Computed values

formula, case, method, remark, Fermi-contact hyperfine coupling a for silicon-29 [MHz], axial spin-dipolar term b of the ²⁹Si A-tensor (A∥ = a_iso + 2b) [MHz]
Si-I, "substitutional Au impurity neighboring interstitial F, charge -1, spin 1/2, about Cs symmetry, nucleus: Si with 4 Si at 2.35 to 2.36 Å, 3.79 Å from the atom with the most spin", HSE06 hybrid DFT, sensitive to the k-mesh; the isotropic part lacks core polarization, -27.9, -3.85